Simulation summary

We ran DFT-r2SCAN on Mn_Hf in C15 HfV2 (sublattice concentration 1/8) and found that its unit cell dimension a is 7.223 angstrom, its mean distance between the dopant and its 16 nearest neighbours is 2.963 angstrom and its change in average atomic volume is -2.802 %.